DFT results

PET-OMAD-S (machine-learned potential) gives a La₂Zn₂In(1 0 0) slab (space group #127) (7.2 Å slab) a surface formation energy of 0.9 J m⁻². r2SCAN+rVV10 predicts that the (100) surface of ZrAl2Si (space group I4/mmm) (3.8 Å film) (remark: doubtful: it includes the strain energy of another functional's geometry) has a surface formation energy of 1.9 J m⁻². DFT-PBEsol gives a BaZrWN₄(1 1 0) slab (space group #11) (8.0 Å slab) (remark: doubtful: the cells may differ in a second way, such as a distortion that only some of them made, so their differences needn't come from the stated change) a surface formation energy of 0.9 J m⁻². DFT-r2SCAN gives a Ni₂AgCuAl₆(11-20) slab (space group #156) (8.2 Å slab) a surface formation energy of 1.4 J m⁻². DFT-PBEsol gives the (001) surface of Ga2Al (space group P4/mmm) (6.1 Å film) a surface formation energy of 0.6 J m⁻². DFT (LDA) gives a La₃Ni₄Si₂(1 1 0) slab (space group #12) (14.9 Å slab) (remark: doubtful: it includes the strain energy of another functional's geometry) a surface formation energy of 1.5 J m⁻². PET-OMat-S (machine-learned potential) predicts that the (010) surface of VGaO3 (space group Cmcm) (6.0 Å film) (remark: not the ground state) has a surface formation energy of 0.6 J m⁻². WC gives a PtSi₂(1 1 0) slab (space group #58) (12.3 Å slab) (remark: doubtful: it includes the strain energy of another functional's geometry) a surface formation energy of 1.4 J m⁻².